Computed values

We ran DFT-PBEsol on Ti₂CS MAX phase and found that its ratio of the largest to the smallest principal resistivity is 1.18, its ρ_el-ph (T = 300 K, lowest-resistivity direction) is 14.10 μΩ·cm, its line resistivity at 8 nm linewidth and 300 K (square cross-section) is 42.0 μΩ·cm, its Drude relaxation time at 300 K is 42.2 fs, its DFT-PBEsol intraband plasma frequency is 2.79 eV and its electron-phonon resistivity at 77 K in the Ziman approximation is 0.67 μΩ·cm.

When NaZnNi3O5 [P-1] is calculated with DFT (r2SCAN), the magnetic moment per atom is 0.00 Bohr magnetons per atom.